Calculated properties

crystal; space group; system; theory; density of electronic states g(E) within roughly 0.4 eV on either side of the Fermi level [states/eV per atom]
SiC (carborundum); I4/mmm, #139; neutral silicon-on-carbon antisite defect (Si_C), under +2% of biaxial strain in the (001) plane, 32-atom cell; PBEsol; 0.151
NbWSe4; P-6m2, #187; molybdenum at the tungsten position (Mo_W), 1 in 4; rVV10; 0.415